Calculations on Cd6S5Se (P3m1) with DFT-LDA yield a bulk modulus of 66 GPa. With MACE-MPA-0 (machine-learned potential), we obtain for Mg2TiB6 (C2/m) a bulk modulus of 198 GPa.